The recoil ejection of N from the surface of pristine GaN(10-10) (kick along the outward normal to the N atom, which has 4 N-Ga bonds to the surface and lies 0.91 Å below the highest atom, 0.99 nm² cell at 0 K) was studied in DFT (r2SCAN), where its mean length of its N-Ga bonds to the surface (before the kick) equals 1.94 Å, its Bader charge of the kicked N (before the kick) equals -1.57 e and its mean Bader charge of the Ga bonded to it (before the kick) equals 1.55 e.